interstitial O atom in the vicinity of the a-Al2O3/a-InGaZn4O7 interface (distance to interface 1 = 0.1 Å, in a-Al2O3, CN(O) = 2 at q = +2, CN(Al) = 2 and CN(Zn) = 3 at q = -2) was studied in HISS (remark: one site in one model; not converged with the cell's size; the same calculation in HSE06 missed its lab check), where its transition level above valence band of amorphous InGaZn4O7 (+2/0) equals 1.06 eV.